Simulation summary

According to DFT-r2SCAN, Cu1 Ga8 Pd2 [C2/m] has a spectral extent of optical hyperbolicity of 0.00 eV and an avg. Im ε_inter for λ from 800 to 2500 nm of 55.

According to DFT-r2SCAN, Ga5 La2 Rh1 [Cmcm] has a spectral extent of optical hyperbolicity of 0.00 eV and an avg. Im ε_inter for λ from 800 to 2500 nm of 49.

At the DFT-r2SCAN level, Mg3Rh4Sn [R-3m] shows a spectral extent of optical hyperbolicity of 0.00 eV and an avg. Im ε_inter for λ from 800 to 2500 nm of 20.

According to DFT-r2SCAN, Al2 Au4 Ca1 [I4/mmm] has a spectral extent of optical hyperbolicity of 0.00 eV and an avg. Im ε_inter for λ from 800 to 2500 nm of 41.

At the DFT-r2SCAN level, Al8 Ir2 Zn3 [Cmmm] shows a spectral extent of optical hyperbolicity of 0.00 eV and an avg. Im ε_inter for λ from 800 to 2500 nm of 37.

At the DFT-r2SCAN level, Mg8 Pd1 Pt2 [Immm] shows a spectral extent of optical hyperbolicity of 0.00 eV and an avg. Im ε_inter for λ from 800 to 2500 nm of 42.

According to DFT-r2SCAN, Co2 Rh1 Zr6 [Immm] has a spectral extent of optical hyperbolicity of 0.00 eV and an avg. Im ε_inter for λ from 800 to 2500 nm of 47.

According to DFT-r2SCAN, Ag2 Ca3 Ge1 [P-3m1] has a spectral extent of optical hyperbolicity of 0.00 eV and an avg. Im ε_inter for λ from 800 to 2500 nm of 38.

At the DFT-r2SCAN level, Fe3 Nb1 V2 [P4/mmm] shows a spectral extent of optical hyperbolicity of 0.00 eV and an avg. Im ε_inter for λ from 800 to 2500 nm of 47.

According to DFT-r2SCAN, Rh3 Zn5 [Cmmm] has a spectral extent of optical hyperbolicity of 0.00 eV and an avg. Im ε_inter for λ from 800 to 2500 nm of 36.

According to DFT-r2SCAN, Nb1 Pd2 V1 [P4/mmm] has a spectral extent of optical hyperbolicity of 0.00 eV and an avg. Im ε_inter for λ from 800 to 2500 nm of 53.

According to DFT-r2SCAN, Au2 Ba1 In1 Zn2 [P-3m1] has a spectral extent of optical hyperbolicity of 1.23 eV and an avg. Im ε_inter for λ from 800 to 2500 nm of 22.